At the DFT-r2SCAN level, the recoil ejection of HfF from the surface of non-crystalline HfO2 bearing 6.7 OH nm⁻², then with F in place of OH at 6.7 nm⁻² (outward-normal kick to the whole HfF group incl. shared ligands, 4 Hf-O, 2 Hf-F and 1 F-Hf bonds to the surface, Hf 3.49 Å below the highest atom, 1.19 nm² cell, 0 K) (remark: a learned potential made the glass) shows an average QTAIM charge of the F atoms directly bonded to it before the impulse of -0.73 e, an average QTAIM charge of the Hf atoms directly bonded to it before the impulse of 2.71 e and an average QTAIM charge of the O atoms directly bonded to it before the impulse of -1.30 e.